First-principles data

| crystal | symmetry | functional | result |
|---|---|---|---|
| BaSr₂Cu | Pnna, orthorhombic | r²SCAN | atomic volume 47.8 Å3/atom |
| LaEu3Si4 | Pmm2 | r²SCAN | net magnetization 2.78 μB per atom |
| Na₃Sc₂RuO₆ | C2/m, monoclinic | r²SCAN | DOS effective mass md* of the conduction band 10 m₀; CB effective density of states at 300 K 8.1e+20 per cm³; splitting between the lowest CB and the next like-spin CB 1.86 eV; separation between Ec↑ and Ec↓ 1.65 eV; effective mass of holes 4.3 m₀; mh* (DOS) 3.8 m₀ |
| Ta₅NbMo₆ | Immm, orthorhombic | r²SCAN | elastic constant C44 61.2 GPa; elastic constant C55 117 GPa; elastic constant C66 60.9 GPa |